Calculated properties

Compound  Space group  Method  Volume [Å³ per atom]
IrTiSi2 (iridium titanium silicide)  No. 31  GGA-PBE  15.2
Ba5Mg4Eu4 intermetallic  No. 87  PBE+U  46.6